DFT results

- orthorhombic ordered GaP0.5As0.5 (Pmn2_1): GFN1-xTB (tight binding) atomic volume 23.2 A^3/atom